DFT results

F<sub>4</sub>MgRa (No. 36) was studied in r²SCAN + SOC, where its valence spin splitting equals 0.00 meV and its conduction spin splitting equals 0.00 meV.
K<sub>2</sub>LiPaTe<sub>4</sub> (No. 10) was studied in r²SCAN + SOC, where its valence spin splitting equals 0.00 meV, its valence spin splitting coefficient α equals 0.00 eV Å, its conduction spin splitting equals 0.00 meV and its conduction spin splitting coefficient α equals 0.00 eV Å.
C30H48O2 (P-1) was studied in r²SCAN + SOC, where its valence spin splitting equals 0.00 meV, its valence spin splitting coefficient α equals 0.00 eV Å, its conduction spin splitting equals 0.00 meV and its conduction spin splitting coefficient α equals 0.00 eV Å.
Within r²SCAN + SOC, ordered KNaTe<sub>0.5</sub>S<sub>0.5</sub> (No. 99) is found to have a valence spin splitting of 0.00 meV and a conduction spin splitting of 0.00 meV.
Na2LiZnBr5 (Cmc21) was studied in r²SCAN + SOC, where its valence spin splitting equals 0.00 meV, its conduction spin splitting equals 0.00 meV and its conduction spin splitting coefficient α equals 0.10 eV Å.
Ag<sub>2</sub>CuPS<sub>4</sub> (No. 82) was studied in r²SCAN + SOC, where its valence spin splitting equals 42 meV and its conduction spin splitting equals 0.00 meV.
Within r²SCAN + SOC, CaH<sub>2</sub>O<sub>7</sub>P<sub>2</sub> (No. 15) is found to have a valence spin splitting of 0.00 meV, a valence spin splitting coefficient α of 0.00 eV Å, a conduction spin splitting of 0.00 meV and a conduction spin splitting coefficient α of 0.00 eV Å.
Bi<sub>2</sub>O<sub>6</sub>Ra<sub>3</sub> (No. 139) was studied in r²SCAN + SOC, where its valence spin splitting equals 0.00 meV, its valence spin splitting coefficient α equals 0.00 eV Å, its conduction spin splitting equals 0.00 meV and its conduction spin splitting coefficient α equals 0.00 eV Å.